Calculated properties

At the r2SCAN+D3(BJ) level, RbK2ScCl6 (R-3) (+1.5% uniaxial strain along [11-20], other dimensions held) shows a lowest optical phonon at the zone centre (negative if imaginary) of 59.37 cm⁻¹, a mean electronic relative permittivity of 2.465 and a long-wavelength refractive index (mean over directions) of 1.570.

According to DFT-r2SCAN, Zr2CoNi (P21/m) (+1% biaxial strain in the (001) plane) has a lowest optical phonon at the zone centre (negative if imaginary) of 91.70 cm⁻¹.

According to DFT-PBEsol, SrRu2Si2 (I4/mmm) has a lowest optical phonon at the zone centre (negative if imaginary) of 129.3 cm⁻¹, a resistivity from phonons at 300 K (in the basal plane) of 24.02 μΩ cm, a resistivity from phonons at 300 K (along c) of 34.12 μΩ cm, an electron-phonon coupling constant λ of 0.233 and an electrons' mean free path at 300 K of 10.07 nm.

According to DFT-r2SCAN, ordered MgZn0.5Cd0.5PtO4 (Imm2) (-1% uniaxial strain along [010]) has a lowest optical phonon at the zone centre (negative if imaginary) of 113.5 cm⁻¹, a mean electronic relative permittivity of 4.915 and a long-wavelength refractive index (mean over directions) of 2.217.

According to SevenNet-0 (machine-learned potential), InGeAlTe3 (P3m1) has a lowest optical phonon at the zone centre (negative if imaginary) of 36.83 cm⁻¹.

At the DFT-r2SCAN level, LiVCoAl (F-43m) (-1.2% biaxial strain in the (001) plane) shows a lowest optical phonon at the zone centre (negative if imaginary) of 241.4 cm⁻¹.

According to DFT-r2SCAN, ordered Ga0.2Al0.8P (I-4) (+0.8% biaxial strain in the (001) plane) has a lowest optical phonon at the zone centre (negative if imaginary) of 148.1 cm⁻¹, a mean lattice thermal conductivity at 300 K of 43.11 W/(m K), a lattice thermal conductivity across the c axis at 300 K of 43.59 W/(m K), a lattice thermal conductivity along the c axis at 300 K of 42.15 W/(m K) and a mean lattice thermal conductivity at 300 K with a single isotope of each element of 44.09 W/(m K).

At the PET-MAD-S 1.6 (machine-learned potential) level, ZnTiGa2 (P4/mmm) shows a lowest optical phonon at the zone centre (negative if imaginary) of 136.1 cm⁻¹.

At the DFT-r2SCAN level, RbInSe (Cmcm) shows a lowest optical phonon at the zone centre (negative if imaginary) of 43.67 cm⁻¹.

According to DFT-r2SCAN, PbAu2ZnGa (P3m1) (remark: doubtful: it relaxed to a cell whose proportions differ from the given one's by over 8%) has a lowest optical phonon at the zone centre (negative if imaginary) of 41.79 cm⁻¹.

According to DFT-r2SCAN, FeGa2Si (P63/mmc) (-1.2% biaxial strain in the (0001) plane) has a lowest optical phonon at the zone centre (negative if imaginary) of 105.4 cm⁻¹.

At the DFT-r2SCAN level, D019 Fe3Ga (-0.8% biaxial strain in the (10-10) plane) shows a lowest optical phonon at the zone centre (negative if imaginary) of -48.50 cm⁻¹.